We ran r2SCAN+rVV10 on a bilayer of BiTeBr (Te-Bi-Br from the bottom) in AbC BaC stacking (sites lettered from the bottom, anions in capitals) (remark: not checked against measurements) and found that its relative stacking energy (AbC AcB set to zero) is -4.58 meV per unit cell, its electrostatic potential difference (vacuum above minus vacuum below) is -1582.7 mV and its transferred electron density Δn (bottom layer → top layer) is -0.76 ×10¹² cm⁻².
When a bilayer of HfSSe (S-Hf-Se from the bottom) on HfS2 with its upper layer shifted 5/6 of the cell's long diagonal from AbC CbA stacking (sites lettered from the bottom, anions in capitals, strained to a common lattice, AbC AcB is at 1/3) is calculated with r2SCAN+rVV10 (remark: not checked against measurements), the relative stacking energy (AbC AcB set to zero) is 36.95 meV per unit cell, the interlayer distance between facing atomic planes is 3.370 Å and the electrostatic potential difference (vacuum above minus vacuum below) is -41.9 mV.